Computed values

o-HfO<sub>2</sub> (Pca21) with 12.5 cation % La filled layer by layer into adjacent cation planes stacked along [001] and compensating vacancies at 3.12% of the O positions, stress-free Hf<sub>28</sub>La<sub>4</sub>O<sub>62</sub> cell, monodomain, 1 = long axis, 3 = polarization direction with fluorite as the nonpolar reference; DFT (r2SCAN) (remark: not checked against measurements; the polar phase is strongly distorted); piezoelectric coefficient e<sub>33</sub>: -0.91 C m⁻²; piezoelectric coefficient e<sub>31</sub>: -0.68 C m⁻²; piezoelectric coefficient e<sub>32</sub>: -0.88 C m⁻²; piezoelectric coefficient e<sub>15</sub>: -0.03 C m⁻²; piezoelectric coefficient e<sub>24</sub>: 0.45 C m⁻²
otherwise H-terminated Si(001)-2×1, band of the antisymmetric Ge-H stretch of GeH2 bonded to two Ge (one mode per cell) at the reacting site after the step Ge2H6(g) → Ge2H5* + H* (at the two atoms of one dimer (bare Si and bare Ge)), in-plane cell area of 2.4 nm²; r2SCAN+rVV10 (remark: the product may have lower forms); wave number (harmonic): 2118 cm⁻¹; Morse-estimated fundamental ν<sub>01</sub>: 2039 cm⁻¹; harmonic frequency with H replaced by D: 1510 cm⁻¹
Os (P6<sub>3</sub>/mmc), vacancy-mediated Fe diffusion, occupying the Os lattice site, associated with a missing Os atom; PBEsol on r2SCAN geometries; Fe magnetic moment at the saddle point: 0.92 μB
Al<sub>2</sub>O<sub>3</sub>(0001) (α phase, clean surface), surface Al atom (bonded to 3 O, and to N of the adsorbate; 0.3 Å above the adsorbate-free surface's top heavy atom) beside intact adsorbed SiH2(NMe2)2, adsorbed at a surface density of 0.73 × 10¹⁴ per cm²; PBEsol ΔSCF on r2SCAN+rVV10 geometries (remark: its lab check passed, but had no case like this; partly dissociated, with a bond stretched by over 18%; its calibration, in a metal, may not carry over; a bond of the surface opens); BE(Al 2p3/2) relative to E<sub>vac</sub> of the surface prior to adsorption (single-line experimental calibration): 77.74 eV